According to DFT-r2SCAN, a dilute S solute in IrO2 [P42/mnm] (remark: it replaces O) has a dissolution energy at saturation of 1.77 eV and a volume change of 9.3 Å³ per solute atom.
At the DFT-r2SCAN level, a dilute Mn solute in Co2Al9 [P21/c] (remark: it replaces Co) shows a dissolution energy at saturation of 0.71 eV and a volume change of 3.6 Å³ per solute atom.